Calculated properties

In3AsSSe2 in Pmn21, (100) surface, 8.2 Å film by BEEF-vdW → electron affinity 4.69 eV
As1 Ba2 Ge1 N1 in P2_1/m, (010)-oriented surface, 8.4 Å film by HSE12 → electron affinity 2.12 eV